{"compound": "MoO(OH)Br2 adsorbed on Si-terminated Mo3Si(110)", "method": "rev-vdW-DF2", "longest intra-adsorbate Mo-O bond length [Å]": 2.18, "O-H bond length of the adsorbed species [Å]": 0.99}
{"compound": "gas-phase reaction WCl5 + HOSiH2OSiH2OH → W(OSiH2OSiH2OH)Cl4 + HCl", "system": "second reactant: a molecular model of a pair of neighbouring silanols; surface modeled: silica", "method": "transition-state theory with Eckart tunneling on PBE0-D3(BJ)//ωB97X-D3(BJ)", "remark": "not checked against measurements; a proton relay through the neighboring OH wasn't searched, and can be far lower; overstated, as the saddle lies below the reactants; strong spin-orbit coupling is left out", "log10 rate constant (cm3 molecule-1 s-1, 100 °C, high-P limit)": -13.5, "log10 rate constant (cm3 molecule-1 s-1, 200 °C, high-P limit)": -14.0, "log10 rate constant (cm3 molecule-1 s-1, 300 °C, high-P limit)": -14.3, "log10 rate constant (cm3 molecule-1 s-1, 400 °C, high-P limit)": -14.5}
{"compound": "monoclinic hafnia", "system": "hafnium–oxygen divacancy (v_Hf–v_O), charge -3, spin 1/2, on the O site with 3 Hf at a mean 2.08 Å, about C1 symmetry, nucleus: O with 4 Hf at 2.12 to 2.26 Å, 4.88 Å from the atom with the most spin", "method": "DD-PBE0 on HSE06 geometries", "remark": "the sign means little, as η is near 1", "nuclear quadrupole coupling constant of ¹⁷O [MHz]": -0.80}
{"compound": "the reaction CH3CH2C(O)CHCHCHCHCH* + O* → CH3CH2C(O)CHCHCCHCH* + OH* on Mo(110)", "method": "optB88-vdW//rev-vdW-DF2", "remark": "not checked against measurements", "reaction energy relative to isolated adsorbed species, without coadsorbate interactions [eV]": 0.63}
{"compound": "interstitial Ni inside the layer in free-standing monolayer InSe", "method": "rev-vdW-DF2", "remark": "not checked against measurements", "ΔHf(q = 0) vs fcc Ni [eV]": 0.96}
{"compound": "gas-phase dissociative ionization e⁻ + SiMe3(NCO) → SiMe2(NCO)⁺ + CH3 + 2 e⁻", "method": "r2SCAN-D4//ωB97X-D3(BJ)", "remark": "not checked against measurements", "thermochemical reaction threshold ΔE(0 K) [eV]": 10.26}
{"compound": "V_O in an Mo(110)/a-SiO₂/Mo(110) stack with 1.8 extra O atoms per nm²", "system": "mixed Mo/Si site (3 Mo, 1 Si), 1.6 Å from the electrode's outermost plane at interface 2, 8.9×10¹³ cm⁻²", "method": "PBEsol", "remark": "one site in one model; only metastable here", "Bader electrons gained by the electrode from the defect": 0.45}
{"compound": "a-Ga₂O₃", "system": "O atom (neighbours Ga at 1.83 Å (which has 3 O), Ga at 1.89 Å (3 O), Ga at 2.01 Å (6 O); 2.16 Å from the defect) at an O vacancy holding one H (charge 0; as H on metal; the missing O was bonded to 3 Ga; nearest metals Ga at 1.4 Å, Ga at 1.8 Å, Ga at 2.6 Å, Ga at 3.4 Å and Ga at 3.5 Å)", "method": "HSE06 on r2SCAN geometries", "remark": "a learned potential made the glass; this form is never the stable one in HSE06", "s contribution to the local spin moment in the PAW sphere [electrons]": 0.005, "np↑ − np↓ within the atomic PAW sphere [electrons]": 0.065}
{"compound": "gas-phase silylation Ir(Me-amd)(CO)2 + SiH4 → Ir(SiH3)(CO)2 + HMe-amd", "system": "HMe-amd: N,N'-dimethylacetamidine, Me-amd: N,N'-dimethylacetamidinate", "method": "PBE0-D3(BJ)//ωB97X-D3(BJ)", "remark": "not checked against measurements", "molar reaction enthalpy ΔrH at T = 298 K [kJ/mol]": 109.5}
{"compound": "(2×1)-reconstructed Si(100) surface with one H per dimer atom, of which 5.1 per nm² are then replaced with Cl", "system": "recoil ejection of SiCl from the surface, SiCl group with 3 Si–Si bonds to the solid and its Si at 1.93 Å below the outermost atom, launched as a whole with 9.554 eV along the outward normal, 1.18 nm² surface cell, T = 0 K, single trajectory", "method": "r2SCAN molecular dynamics", "restoring force on SiCl at 9.71 fs [eV/Å]": 3.45, "restoring force on SiCl at 20.17 fs [eV/Å]": 4.72, "restoring force on SiCl at 33.78 fs [eV/Å]": 3.91, "restoring force on SiCl at 49.14 fs [eV/Å]": 2.04, "restoring force on SiCl at 68.94 fs [eV/Å]": 1.54, "restoring force on SiCl at 93.14 fs [eV/Å]": 1.07}
{"compound": "monoclinic zirconium dioxide", "system": "N-on-O substitution (N_O), most stable geometry for each charge state", "method": "DD-r2SCAN", "remark": "the supercell may bias an open shell's anisotropy; not checked against measurements", "lowest principal value of the elastic dipole tensor for q = +4, EF = E_VBM (positive = expansive) [eV]": 1.8, "median eigenvalue of Pij for q = +4 and EF = Ev (positive = lattice expansion) [eV]": 10.8, "largest principal value of the elastic dipole tensor in charge state +4 with the Fermi level at the VBM (positive for lattice expansion) [eV]": 17.5}
{"compound": "bare W(110)", "system": "Mo(CO)6 adsorbed on a full inhibitor layer of methanesulfonic acid (bound by MeSO3H → CH3SO3* + ½ H2; 6.1 per nm²), less one molecule per cell,, 1.48 nm² cell, gas at 10 Pa", "method": "transition-state theory on r2SCAN+rVV10", "remark": "not checked against measurements; the reference layer relaxed to a lower form; with estimated vibrations", "log10 θ_mol,eq (fractional, non-reactive) at 250 °C": -9.4}
{"compound": "the gas-phase dissociation TaMe4⁺ → TaMe3⁺ + CH3", "method": "ωB97M-V//ωB97X-D3(BJ)", "remark": "not checked against measurements", "fragmentation energy at 0 K [eV]": 3.57}
{"compound": "an adlayer of atomic O on Sc/Si-terminated ScSi(010) (axes c < a < b)", "system": "1.16 nm² cell", "method": "RPBE//rev-vdW-DF2", "remark": "not checked against measurements; the surface itself rearranges; the program warned about an electronic state", "average formation energy per adsorbate at a coverage of 14.6 nm⁻², relative to gas-phase O₂ [eV]": -3.73}
{"compound": "clean (111) facet of Cu₂O", "system": "ordered monolayer of C6H6O (R-OH → RO* + H*, R = phenyl, H* on a surface anion), 3-molecule cell, 4.84 molecules/nm²", "method": "optB88-vdW on rev-vdW-DF2 geometries", "remark": "this kind of calculation missed its lab check; such changes were mostly too negative; a non-stoichiometric surface may be more stable; not every molecule is bonded to the surface; protons moved, so the layer isn't quite the equation's product; includes a rearrangement of the surface", "work function change upon coating (vacuum level shift, no band bending) [eV]": -0.37}
{"compound": "Co(iPr-dad)2 adsorbed on Al/Co-terminated CoAl(110)", "system": "iPr-dad: 1,4-diisopropyl-1,4-diazabutadiene", "method": "rev-vdW-DF2", "remark": "this method missed its lab check", "adsorption energy E_ads (negative = bound) [eV]": -2.08, "formation energy (reference phases: Co(s), CH₄(g), NH₃(g), H₂(g)) [eV]": 13.94}
{"compound": "gaseous GeMe3(OH)⁺", "system": "doublet, cation of: hydroxytrimethylgermane", "method": "ωB97X-D3(BJ)", "length of the shortest bond between central Ge and ligand C [Å]": 1.913, "longest center-to-ligand Ge–C distance [Å]": 2.297, "Ge–O distance [Å]": 1.738, "minimum C-Ge-C angle [deg]": 99, "widest C–Ge–C angle [deg]": 127, "narrowest C–Ge–O angle [deg]": 96}
{"compound": "tetragonal HfO₂:Ce (P42/nmc, Ce at 12.5% of cations)", "system": "Hf₂₈Ce₄O₆₄ SQS supercell, one configuration, matched to the polar phase's (001) plane at +2% biaxial strain, own lowest-energy orientation", "method": "r2SCAN+rVV10", "remark": "the tetragonal cell is distorted, and is tetragonal only on average", "volume per cation [Å³]": 35.42, "average in-plane stress (positive = tensile, negative = compressive) [GPa]": 0.6}
{"compound": "a-InGaZnO₄", "system": "O atom (neighbours Zn at 1.89 Å (which has 4 O), Zn at 1.91 Å (3 O), In at 2.07 Å (5 O); 2.46 Å from the defect) at an O vacancy (charge 0; the missing O was bonded to 1 In, 1 Ga and 1 Zn; nearest metals In at 1.4 Å, Ga at 1.6 Å, Zn at 2.3 Å, Zn at 2.8 Å and Zn at 3.0 Å), 1 eV smearing, energy calibration from the experimental ZnO peak position", "method": "r2SCAN with a full core hole", "remark": "not checked against measurements; a learned potential made the glass", "O K-edge XANES peak height (absolute cross section, peak 1 of 3) [Mb]": 0.85, "maximum cross-section σ_max of O K-edge absorption peak 2 of 3 [Mb]": 1.00, "absolute height of the 3rd of 3 oxygen K-edge absorption peaks [Mb]": 0.49}
{"compound": "GaSb", "space_group": "F-43m", "system": "interstitial H at the coherent twin boundary on (111), a rotation twin, charge +1", "method": "PBEsol on r2SCAN geometries", "remark": "not checked against measurements", "minimum segregation energy over sites in the planar fault, for the side of the polar fault on which the defect has the lower energy, negative if bound to the fault [eV]": -0.065}
{"compound": "aqueous [Fe(C₆H₅O₇)(H₂O)₃]⁻ ion", "system": "octahedral, quintet, ligand bound by 1 alcohol OH and 2 carboxyl O, protonated at coordinated alcohol O; ligand, in any protonation state: citrate", "method": "B3LYP-D4/C-PCM with 12 explicit outer waters", "average bond distance between Fe and the carboxyl O of the ligand [Å]": 2.119, "mean bond length from Fe to the ligand's alcohol OH [Å]": 2.224, "average iron–water bond length [Å]": 2.141, "number of hydrogen bonds donated to outer-sphere water molecules": 6, "number of HOH···solute hydrogen bonds from the outer waters": 9}
{"compound": "dipolar dissociation (DD) channel e⁻ + BH₃ → H⁻ + [BH₂]⁺ + e⁻ (gas phase)", "method": "PBE0-D3(BJ)//ωB97X-D3(BJ)", "remark": "not checked against measurements", "thermochemical reaction threshold ΔE(0 K) [eV]": 12.16}
{"compound": "polar orthorhombic ZrO₂ with Ti substituting for 6.25% of the cations", "system": "film orientation (001), biaxial strain +2%, one Zr₃₀Ti₂O₆₄ SQS, switching path: uniform, via tetragonal", "method": "r²SCAN", "remark": "not checked against measurements; the tetragonal structure is no minimum here, so the path may pass by others", "ΔE(reversed − initial), same dopant site occupancy [meV per formula unit]": 3.9, "½ΔP on switching, c-axis component [μC/cm²]": 37.8}
{"compound": "non-crystalline In–Ga–Zn oxide with [In]:[Ga]:[Zn] = 1:3:2", "system": "O atom (bonded to 4 Zn; 3.91 Å from the defect) at interstitial H (charge +1; as a hydroxyl; nearest metals Ga at 2.4 Å, Zn at 2.5 Å, Ga at 2.9 Å, In at 3.0 Å and In at 3.0 Å)", "method": "LAK on r2SCAN geometries", "remark": "such values missed their lab check; a learned potential made the glass", "electric quadrupole coupling constant C_Q of the O-17 nucleus [MHz]": -1.42}
{"compound": "Cl₂(ads) on clean Al(111)", "system": "coverage 0.91 per nm², reacted: split into 2 × Cl (on Al), 1 Cl-Cl bond opened", "method": "RPBE", "remark": "the same calculation in r2SCAN+rVV10 missed its lab check", "reactive adsorption energy E_ads vs. gas-phase adsorbate (more negative = stronger binding) [eV]": -3.97}
{"compound": "an isolated pair of neutral Ca and Sr atoms", "system": "lowest electronic state found, head-on collision, by centre-of-mass energy", "method": "scalar-relativistic PBE0", "remark": "not checked against measurements", "apsis of the collision at 1 eV [Å]": 2.954, "apsis of the collision at 3 eV [Å]": 2.303, "apsis of the collision at 10 eV [Å]": 1.798, "apsis of the collision at 30 eV [Å]": 1.442, "apsis of the collision at 100 eV [Å]": 1.092, "apsis of the collision at 300 eV [Å]": 0.818}
{"compound": "ruthenium aluminide", "space_group": "#221", "system": "pure shear stress on the (110) plane in the [001] direction", "method": "PBEsol", "remark": "the same calculation in r2SCAN missed its lab check; in r2SCAN an instability sets in before the peak", "theoretical shear strength at the first true-stress peak [GPa]": 18.6}
{"compound": "4H-SiC", "space_group": "P63mc", "system": "interstitial N, 4H polytype, charge 0, spin 1/2, about Cs symmetry, nucleus: Si with 1 N at 1.71 Å and 3 C at 1.84 to 1.91 Å, 2.52 Å from the atom with the most spin, mean of 2 alike", "method": "PBEsol on HSE06 geometries", "remark": "the isotropic part lacks core polarization", "isotropic HFCC of ²⁹Si [MHz]": -78.4, "silicon-29 dipolar hyperfine coupling constant (A∥ − A_iso)/2 [MHz]": -4.28}
{"compound": "amorphous Si₃N₄ with 4.3 NH₂ and 4.3 NH per 100 Å² of surface", "system": "tricarbonyl(trimethylenemethane)ruthenium adsorbed on a full inhibitor layer of hexafluoroacetylacetone (enol) (bound by Hhfac + NH2* → C5HO2F6* + NH3; 1.7 per nm²), less one molecule per cell,, supercell area of 1.16 nm²", "method": "r2SCAN+rVV10", "remark": "not checked against measurements; one patch of a glass that a learned potential made; the slab has a lower form", "molecular adsorption energy (negative if bound) [eV]": -0.78}
{"compound": "gaseous SO2Br", "system": "name: bromodioxosulfur", "method": "binary-encounter-Bethe (BEB) theory on Hartree-Fock orbitals with an ωB97M-V threshold", "remark": "not checked against measurements", "total electron impact ionisation cross-section at 100 eV [Å²]": 8.22, "total electron impact ionisation cross-section at 200 eV [Å²]": 6.78, "total electron impact ionisation cross-section at 500 eV [Å²]": 4.09, "total electron impact ionisation cross-section at 1000 eV [Å²]": 2.51}
{"compound": "amorphous In-Ga-Zn oxide (In:Ga:Zn = 3:1:2)", "system": "O atom (bonded to 2 In and 2 Zn; 3.12 Å from the defect) at interstitial H (charge +1; as a hydroxyl; nearest metals Zn at 2.4 Å, In at 2.5 Å, Ga at 2.6 Å, Ga at 2.9 Å and In at 2.9 Å)", "method": "HSE06 on r2SCAN geometries", "remark": "such values missed their lab check; a learned potential made the glass; includes a lasting rearrangement of the glass", "electric quadrupole coupling constant C_Q of the O-17 nucleus [MHz]": 3.99}
{"compound": "SiCH₃ adsorbed on Si-terminated PtSi(011) (axes b < a < c)", "method": "rev-vdW-DF2", "net charge of the adsorbed species by Bader analysis [e]": 0.70, "work function change upon adsorption at one adsorbate per 1.58 nm² [eV]": -0.33, "highest harmonic vibrational frequency of the adsorbate [1/cm]": 3021}